Computed values

r2SCAN meta-GGA predicts that Gd2MnAl3 in P6_3/mmc has a compression modulus of 75 GPa.

r²SCAN+rVV10 predicts that Ge4SiS6 in Cc has a shear modulus μ of 8 GPa and a Young's modulus E of 20 GPa.

r2SCAN meta-GGA gives a (10-13)-oriented TiMo2C2 surface in P-3m1 a workfunction of 4.01 eV.

r2SCAN meta-GGA gives SiB4As3 in I-42m an E_form of 0.02 eV per atom.

r2SCAN meta-GGA gives a (110)-oriented Ca4GeN4 surface in I-4 an ionization energy of 1.75 eV.

r2SCAN meta-GGA gives Zr3C2Br2 in P-3m1 an atomic volume of 18.5 Å^3/atom.

r²SCAN's bands fitted to HSE06's (with spin-orbit coupling) gives RhAsSe in P2_13 (temperature: 600, bands: hse06, carriers: electrons, doping: 19) a HSE06+SOC band gap of the bands used of 1.47 eV.

r²SCAN, Reuss's bound at 300 K predicts that La3AlO6 in Cmc2_1 has a bulk modulus in the Reuss approximation at room temperature from the r2SCAN meta-GGA of 117.2 GPa.

r2SCAN meta-GGA predicts that Zr3GeC in Cmcm has a shear modulus μ of 96 GPa and a Young's modulus E of 237 GPa.

r²SCAN+rVV10 gives Ag2Sc4O7 in P6_3/mmc a magnetization M of 0.00 μB/atom.

Boltzmann equation in PET-MAD, on a structure that the potential relaxed and DFT didn't gives Ca2Mg2AlON3 in P3m1 (temperature: 300, grain: 20) an average lattice thermal conductivity at room temperature from the Boltzmann transport equation with a machine-learned potential of 9.28 W m-1 K-1, a largest eigenvalue of the κl tensor at room temperature (MLIP + BTE) of 9.69 W m-1 K-1, a κL along the lowest-κ direction at room temperature (MLIP, BTE) of 8.45 W m-1 K-1, a MLIP-based Boltzmann-transport lattice thermal conductivity anisotropy (highest/lowest direction) at room temperature of 1.15, a mean phonon thermal conductivity κph at room temperature for isotopically pure material (Boltzmann transport, machine-learned force field) of 9.44 W m-1 K-1 and a mode-averaged relative phonon linewidth ⟨Γ/ω⟩ (MLFF + BTE, 300 K) of 1.92 %.

r2SCAN meta-GGA gives Nb4MoBe2Si in I4/mcm an E_form of -0.41 eV per atom.